First-principles data

Within r²SCAN+rVV10, FeO(OH) (space group R3m) (temperature: 300) is found to have a four-phonon (4ph) share of scattering among the phonons responsible for heat transport at room temperature from the Peierls–Boltzmann equation in r2SCAN of 8.4 % and a phonon MFP at 50% of cumulative κL at room temperature from the Boltzmann transport equation with r2SCAN of 55.6 nm.